First-principles data

- glassy In2O3, O atom (neighbours In at 2.15 Å (which has 6 O), In at 2.15 Å (5 O), In at 2.22 Å (6 O), In at 2.60 Å (5 O)), non-defective cell, melt-quench realization 1, spectrum broadened by 1 eV, photon energies calibrated using the experimental ZnO peak: r²SCAN with a full core hole (remark: such values missed their lab check; a learned potential made the glass) oxygen K-edge photoabsorption onset (defined by σ reaching 0.25 Mb) 531.23 eV, spectral centroid Ec of the oxygen K-edge absorption in the range 528 to 548 eV 537.79 eV, energy position of peak 1 of 3 in the O K-edge X-ray absorption near-edge structure 532.8 eV, O K-edge NEXAFS peak energy (2nd peak out of 3) 537.1 eV, position of the 3rd of 3 oxygen K-edge X-ray absorption peaks 539.5 eV
- thermal atomic layer deposition of IrAl from Ir(CH2CHCH2)3 followed by Al(C2H5)3 on the mixed Al/Ir-terminated IrAl(110) surface, doses: 10 Pa for 2 s then 100 Pa for 10 s, with 5 s purges: a mean-field microkinetic model on optB88-vdW//rev-vdW-DF2 (worse than guessing on published processes) (remark: this model missed its lab check; the model has no sink for the precursor's carbon, so any that stays limits growth; no growth of IrAl, with solid C favoured; that may be false, as this functional puts deposition too far uphill) net GPC (Al, 100 °C) 0.00 atoms/nm², net GPC (Ir, 100 °C) 0.00 atoms/nm², net GPC (Al, 300 °C) 0.00 atoms/nm², net GPC (Ir, 300 °C) 0.00 atoms/nm², net GPC (Al, 400 °C) 0.00 atoms/nm², net GPC (Ir, 400 °C) 0.00 atoms/nm²
- AlMe3 adsorbed on fluorinated bixbyite Y2O3(111), with 9.3 F per nm², molecular adsorbate, areal density 0.52 nm⁻²: HSE06-D3//r²SCAN+rVV10 (remark: not checked against measurements; one of several forms of this termination; counts from the monomer, though the vapour can be largely dimers) adsorption energy, negative when adsorption is favourable -2.30 eV
- a-In-Zn-O (cation ratio In:Zn = 1:3), O atom (neighbours Zn at 1.90 Å (which has 4 O), Zn at 2.04 Å (5 O), In at 2.09 Å (5 O), Zn at 2.22 Å (5 O)), non-defective cell, melt-quench realization 2, spectrum broadened by 1 eV, photon energies calibrated using the experimental ZnO peak: r²SCAN with half a core hole (remark: not checked against measurements; a learned potential made the glass) cross section at the 1st of 2 maxima in the O K-edge NEXAFS spectrum 1.09 Mb, O K-edge absorption cross section at the 2nd of 2 peaks 0.92 Mb
- amorphous InGaZnO4 of low density (4.75 g/cm³), O atom (neighbours Ga at 1.82 Å (which has 4 O), Zn at 1.97 Å (4 O), Zn at 2.03 Å (4 O); H at 2.29 Å; 2.29 Å from the defect) at an O vacancy holding one H (charge -1; as H on metal; the missing O was bonded to 3 In; nearest metals In at 1.6 Å, In at 1.9 Å, In at 2.1 Å, Zn at 3.0 Å and Zn at 3.3 Å): DFT-r2SCAN (remark: such values missed their lab check; a learned potential made the glass; it may ionize in a larger cell; metals trap two of the electrons, and in HSE06 such forms are almost never as stable as charge +1; the sign means little, as η is near 1) C_Q(¹⁷O) 5.20 MHz, ηQ 0.86
- sodium–titanium neutral-atom pair in isolation, lowest state found, E(AB) − E(A) − E(B): scalar-relativistic PBE0 (remark: not checked against measurements) interatomic potential at 1.5 Å 7.611 eV, interatomic potential at 1.6 Å 5.197 eV, interatomic potential at 1.8 Å 2.516 eV, interatomic potential at 2 Å 1.159 eV, interatomic potential at 2.2 Å 0.370 eV, interatomic potential at 2.4 Å -0.108 eV
- surface reaction between Al(CH3)3Cl* and MoO2Cl* giving Al(CH3)2Cl* and MoO2(CH3)Cl* on molybdenum (321): rev-vdW-DF2 (remark: this method puts whole depositions too far uphill) reaction energy with each species adsorbed separately -0.76 eV
- H adsorbed on clean InP(110), coverage 12.2 nm⁻², periodic surface cell, 1.47 nm² in area: r²SCAN+rVV10 (remark: a rebuilt layer, which a real surface needn't reach; from a provisional projection) mean pre-modification ICOHP of the unbroken back bonds to P for a lifted surface In atom that binds 2 added H -5.07 eV, avg. intact In-P back-bond ICOHP (after modification, lifted surface In bonded to 2 added H) -3.74 eV
- Si-doped wurtzite Al0.67Sc0.33N with Si on 12.5% of cation sites and charge-compensating vacancies on 4.17% of cation sites, stress-free, Al24Sc16Si6N48 SQS supercell, one configuration: r²SCAN+rVV10 Al effective coordination number 3.9, average bond length of Al 1.901 angstrom, Sc effective coordination number 4.0, average bond length of Sc 2.076 angstrom, Si effective coordination number 3.9, average bond length of Si 1.769 angstrom
- free-standing fluorite (Fm-3m) CeO2(100) slab with 6 cation layers, 1 H2O adsorbed on each surface per 29 Å² cell: one-shot HSE06 on r²SCAN+rVV10 orbitals and geometries (remark: the same calculation in r2SCAN+rVV10 missed its lab check) surface energy per unit area (mean of both faces, relative to the crystal and free H2O at 0 K) 0.7 J m⁻², binding energy per adsorbed H2O relative to the pristine film (negative for favorable binding) -1.424 eV
- a-Al2O3 with an OH site density of 7.2 sites/nm², reaction C6H5S* + H* → PhSH at a full inhibitor layer of benzenethiol (bound by PhSH + OH* → C6H5S* + H2O; 2.7 per nm²), 1.11 nm² of surface per supercell: transition-state theory on r²SCAN+rVV10 (remark: this method missed its lab check on layers' densities and losses; one patch of a glass that a learned potential made; other bonds change too; the loss may only thin the layer; the reference surface relaxed to a lower form; the slab has a lower form) log10 of net reaction events per site per second at 150 °C, disregarding competing reactions 9.0, log10 of net reaction events per site per second at 250 °C, disregarding competing reactions 10.6, log10 of net reaction events per site per second at 350 °C, disregarding competing reactions 11.4, log10 of net reaction events per site per second at 450 °C, disregarding competing reactions 11.8
- low quartz (SiO2), (Ga_{Si} + As_{Si}) complex, charge 0, atom: As with 4 O at 1.65 to 1.70 Å, part of the defect: PBEsol ΔSCF on r²SCAN geometries (remark: such values missed their lab check) As 3d binding energy minus that of arsenic substituting for silicon in charge state +1 -1.31 eV
- pristine NiSi(010) in the Pnma setting with b as the smallest lattice parameter, O atom (bonded to C, and to Si of the surface) of intact adsorbed HCOOH, coverage 0.89 × 10¹⁴ cm⁻²: r²SCAN ΔSCF on r²SCAN+rVV10 geometries (remark: its lab check passed, but had no case like this; the thin slab distorts; the surface is metastable, as it has a lower form) O 1s XPS peak position on a Fermi-referenced binding-energy scale calibrated with one measured line 531.68 eV
- (100) facet of HfF4, reaction Hf(TMEDA)* + 4 F* → Hf vacancy + HfF4(TMEDA)(g) (TMEDA = tetramethylethylenediamine) at a top Hf atom (originally bonded to 6 F), periodic surface cell, 1.52 nm² in area: ωB97M-V//r²SCAN+rVV10 (remark: not checked against measurements) E_des(etch product) 3.72 eV
- reaction Al(C2H5)2(acac)* → Al(C2H5)(acac)* + C2H5* on Al/Ni-terminated NiAl(110), acac: acetylacetonate: harmonic transition-state theory on RPBE//rev-vdW-DF2 (remark: the reactant is unbound in this method, so this means little) log₁₀ of the forward rate constant kf (s⁻¹) at 200 °C 0.9, log₁₀ of the forward rate constant kf (s⁻¹) at 300 °C 2.8, log₁₀ of the forward rate constant kf (s⁻¹) at 400 °C 4.2
- clean InN (10-10) facet, reaction Be (adatom) + In (top layer) → Be (top layer) + In (adatom) (an adatom's exchange into the top layer), slab model with a 1.61 nm² lateral cell: rev-vdW-DF2//r²SCAN+rVV10 (remark: not checked against measurements; a carrier lies partly on the slab's underside) activation barrier 0.74 eV, reverse activation barrier Ea(rev) 2.31 eV
- tetragonal perovskite TiPbO3, Ta_{i}: DFT-r2SCAN (remark: the spin is unsure; a lower state may be missing) number of singly occupied orbitals in the +1 charge state 0.0
- cesium–tungsten neutral-atom pair in isolation, lowest electronic state found, unrestricted calculation: scalar-relativistic r²SCAN Nα − Nβ at R = 1.5 Å 3, Nα − Nβ at R = 1.6 Å 3, Nα − Nβ at R = 1.8 Å 3, Nα − Nβ at R = 2 Å 5, Nα − Nβ at R = 2.2 Å 5, Nα − Nβ at R = 2.4 Å 5
- N vacancy near the Si3N4/GaN interface, polar faces of GaN, N-face (000-1) GaN/a-Si3N4 interface 2, site 4.0 Å into the Si3N4, bonded to 3 Si: TASK (remark: one site in one model; one charge is only metastable; the same calculation in HSE06 missed its lab check) +1/0 trap level above the GaN valence band edge 3.42 eV
- hydroxylated (010) face of beta-Ga2O3 bearing 5.8 terminal and 5.8 bridging OH groups per square nanometer, Cl atom (in Cl3Hf; bonded to Hf; accepting an H bond from O) of the adsorbed product of the step O-H* + HfCl4 → O-HfCl3* + HCl, coverage 0.73 × 10¹⁴ cm⁻²: HSE06 ΔSCF on r²SCAN+rVV10 geometries (remark: its lab check passed, but had no case like this; the product may have lower forms) Cl 2p3/2 binding energy (referenced to the vacuum level of the adsorbate-free surface, calibrated to one measured line) 204.23 eV
- an isolated pair of neutral Cl and Pt atoms, lowest electronic state found: scalar-relativistic r²SCAN HOMO eigenvalue at an interatomic distance of 0.3 Å -4.21 eV, HOMO eigenvalue at an interatomic distance of 0.35 Å -3.66 eV, HOMO eigenvalue at an interatomic distance of 0.4 Å -3.11 eV, HOMO eigenvalue at an interatomic distance of 0.45 Å -2.73 eV, HOMO eigenvalue at an interatomic distance of 0.5 Å -2.51 eV, HOMO eigenvalue at an interatomic distance of 0.6 Å -2.40 eV
- zinc blende ZnSe, Be_{Zn}, charge state q = 0: HSE06 (partly with r²SCAN force constants) + T-matrix and Boltzmann transport (remark: the same calculation in r2SCAN missed its lab check; a lower structure may have been missed; this charge state may not be the stable one) lattice heat conductivity for 1 × 10¹⁷ defects per cubic centimetre at 300 K 17.5 W/(m K), κ_lat(300 K) at a defect concentration of 1×10¹⁸ cm⁻³ 17.5 W/(m K), κL at 300 K with 1 × 10¹⁹ defects/cm³ 17.1 W/(m K), phononic thermal conductivity at 300 K with 1 × 10²⁰ defects per cubic centimeter 14.9 W/(m K), κL at 300 K with 1 × 10²¹ defects/cm³ 9.03 W/(m K)
- bare (110) face of tungsten, tetrakis(dimethylamido)hafnium adsorbed on a full inhibitor layer of hexanethiol (bound by HexSH → C6H13S* + ½ H2; 6.1 per nm²), less one molecule per cell,, 1.48 nm² of surface per supercell: r²SCAN+rVV10 (remark: the reference layer relaxed to a lower form) nearest molecule-to-inhibitor H-H distance 2.07 angstrom, height of the precursor Hf atom above the topmost heavy atom of the undisturbed layer 2.6 angstrom, net molecular charge in the adsorbed state (Bader partitioning) 0.02 e
- TiNiSi-type SnPdLa, r2SCAN-relaxed structure, b < a < c: LAK + Boltzmann transport with a constant mean free path (remark: the same calculation in r2SCAN missed its lab check) ordinary low-field Hall coefficient RH for B ∥ a at 295 K (negative for electrons) 5.47 ×10⁻¹⁰ m³/C, normal Hall coefficient at 295 K (low field along b, negative for n-type conduction) -4.27 ×10⁻¹⁰ m³/C, initial slope dρ_H/dB of the ordinary Hall resistivity at 295 K for B ∥ c (negative if electron-like) 4.38 ×10⁻¹⁰ m³/C, 295 K ordinary Hall coeff. (low field, avg. over directions, − for electrons, + for holes) 1.86 ×10⁻¹⁰ m³/C